Computed values

r2SCAN predicts that B2 LuIr (Pm-3m) (partner: sapphire(0001)) has a W_adh with a sapphire (0001) substrate from r²SCAN of 1.36 J/m², a r2SCAN adhesion-to-cohesion ratio on (0001) sapphire of 0.37 and a γ_int with α-Al₂O₃(0001) (r2SCAN) of 2.34 J/m².